compound & space group & system & functional & result \\
\hline
ZnTe & F-43m & Hf on Zn's site, in the growth that favours it most & r2SCAN+rVV10 with HSE06 band edges & ΔE$_{f}$(q = +2) with the Fermi energy at the VBM 0.25 eV; ΔE$_{f}$(q = +1) with the Fermi energy at the VBM 1.23 eV; ΔE$_{f}$(q = 0) with the Fermi energy at the VBM 2.80 eV; ΔE$_{f}$(q = -1) with the Fermi energy at the VBM 4.87 eV; ΔE$_{f}$(q = -2) with the Fermi energy at the VBM 7.01 eV; ΔE$_{f}$(q = -3) with the Fermi energy at the VBM 9.72 eV \\
BiAg$_{2}$SbSe$_{4}$ & Imma, #74 & Sb on the Bi site (Sb$_\text{Bi}$), under the most favorable growth conditions for the defect & r2SCAN with HSE06 band edges & ΔE$_{f}$(q = +2) with the Fermi energy at the VBM 0.59 eV; ΔE$_{f}$(q = +1) with the Fermi energy at the VBM 0.34 eV; ΔE$_{f}$(q = 0) with the Fermi energy at the VBM 0.10 eV \\